Computed values

DFT-HSE06 run on orthorhombic ordered Zn0.5Cd0.5S0.25Se0.5Te0.25 (Amm2, orthorhombic) (remark: doubtful: it includes the strain energy of another functional's geometry) finished: Cd4SSe2Te–Zn4SSe2Te mixing energy (Amm2 endmembers as reference) = 14.90 meV per atom